First-principles data

DFT (r2SCAN) predicts that ordered Zr2N2Te0.75Se0.25 [Imm2] has an energy of formation of -1.75 eV per atom.

hybrid DFT (HSE06) gives PtSnNb2S8 [Pm] (remark: doubtful: it includes the strain energy of another functional's geometry) an energy of formation of -0.74 eV per atom.

BEEF-vdW predicts that Al2B4SbAs5 [Cm] (remark: doubtful: it includes the strain energy of another functional's geometry) has an energy of formation of 0.13 eV per atom.

SCAN+rVV10 gives Fe13Sn3 [Pm-3m] (remark: doubtful: it includes the strain energy of another functional's geometry) an energy of formation of 0.00 eV per atom.

hybrid DFT (HSE06) predicts that MnSn2O2Cl2 [C2/m] (remark: not the ground state; doubtful: it includes the strain energy of another functional's geometry) has an energy of formation of -1.40 eV per atom.

DFT (PBEsol) gives NiTa2S6 [C2/m] (remark: doubtful: it includes the strain energy of another functional's geometry) an energy of formation of -0.96 eV per atom.

hybrid DFT (HSE06) predicts that Cs2BaCd2S4 [C2/m] has an energy of formation of -1.28 eV per atom.

DFT (PBEsol) predicts that TiB [Cmcm] has an energy of formation of -0.89 eV per atom. Experiment gives TiB (Pnma) a formation enthalpy of -160.25 kJ/mol (single crystal, 298.15 K, reduced from 2340 K using estimated entropy and heat capacity; uncertainty 38 kJ/mol, Knudsen effusion mass spectrometry).